1. Fm-3m TbAs (100)/P-4m2 InGaAs2 (001) [zincblende (100)] stack: r2SCAN+rVV10 shortest nearest-neighbour distance across the interface 3.00 Å, interface dipole potential step ΔV -0.53 eV
2. Tl/BAs (110) Schottky contact: r2SCAN with HSE06 band edges (remark: this method failed a lab check: a barrier's change between two contacts on one III–V crystal; this method failed a lab check: a barrier's change between two nitrides or other such compounds on Si or Ge) ΦBn 1.58 eV, ΦBp 0.18 eV